formula  symmetry  system  theory  remark  result
Mo2SSeTe2  P3m1  neutral S-on-Se antisite (site 1 of 2), 36-atom cell, from the pure elements  MACE-MPA-0 (machine-learned potential)  doubtful: it includes the strain energy of another functional's geometry  defect formation energy -0.21 eV
MgAl2  P-3m1  -  LDA  -  atomic volume 17.7 Å3/atom
CoB (100) surface  Pnma  5.1 Å film  LDA  doubtful  N(E) within ~0.2 eV of E_F 0.747 states/eV per atom
HfSn2S5Se  Cm  free-standing 2D crystal, 1 layer  HSE06@PBE  -  VBM depth below vacuum 6.66 eV
TiGeSi (001) surface  C2/c  10.8 Å film  GGA-PBE  doubtful: it includes the strain energy of another functional's geometry  surface energy per unit area 1.62 J m-2
Y2Sc3N5  I4/mmm  -  PET-OMat-S (machine-learned potential)  -  enthalpy of formation -1.84 eV per atom
Co2NiAl  I4/mmm  (100) surface, 7.1 Å film  GGA-PBE  -  mean distance to the closest neighbouring atom 2.439 Å; film thickness (nucleus to nucleus) 5.428 Å; shortest interatomic distance 2.400 Å
NiZnGa4  C2/m  (100) surface, 13.3 Å film  LDA  doubtful: the k-mesh, or the interpolation on it, may be too coarse  N(E) within ~0.2 eV of E_F 0.370 states/eV per atom